Computed values

formula, space group, system, theory, paramagnetic Curie temperature θ_p from linear-response theory [K]
Al2MnNi, "R-3m, #166", transition: Néel, r2SCAN linear response, 754